Simulation summary

formula & symmetry & method & remark & formation energy from the elements [eV/atom] \\
\hline
ZnGeN$_{2}$ (zinc germanium nitride) & P3m1 & WC & doubtful: it includes the strain energy of another functional's geometry & -0.09 \\